First-principles data

- monoclinic Ba2CaCr2F14 [P2/c]: r2SCAN+U shifted to the HSE06 gap E_onset (direct absorption, α = 1/μm) 2.98 eV, calculated absorption onset relative to the band gap 0.04 eV, E_onset (direct absorption, α = 10/μm) 5.33 eV, 589 nm absorption coefficient due to k-conserving transitions 0.00 per μm, ideal solar cell efficiency for a 0.5 μm thick absorber with direct absorption only 3.5 %
- orthorhombic Mg8CuAu2 [Immm]: r2SCAN meta-GGA formation enthalpy -0.28 eV per atom